DFT results

Ni3MgS4 (space group R-3m) by r2SCAN → shear modulus 55 GPa, Young's modulus 141 GPa
MgSiO3 (space group Pnma) by r2SCAN → energy of formation -3.0 eV/atom; vs experiment: MgSiO3 (enstatite, Pbca): formation enthalpy = -1547.8 kJ/mol (298 K)
WOI2 (space group Pm) by r²SCAN+rVV10 → volume 28 Å³/atom
Rh3O4F (space group Cm), (201) facet by r2SCAN (remark: may be polar) → surface energy 0.9 J/m2
Be5BaP4 (space group P-1) by diffusion Monte Carlo on cohesion (with LDA's fixed nodes, against r²SCAN) → correction by diffusion Monte Carlo to the cohesive energy -0.29 eV per atom
TiMnCo4Ge2 (space group P4/mmm), (312) surface by r2SCAN → surface energy 2.4 J/m2
Ta3TiN6 (space group C2/m) by r2SCAN → volume 12 Å³/atom
Al2Ag5B3O10 (space group C2) by the learned potential PET-MAD, at its own relaxed structure and not DFT's → volume in a learned potential, at its own relaxed structure 11.38 Å³ per atom, formation energy in a learned potential, at its own relaxed structures -1.790 eV per atom, energy above rivals in a learned potential, at its own relaxed structures 97 meV per atom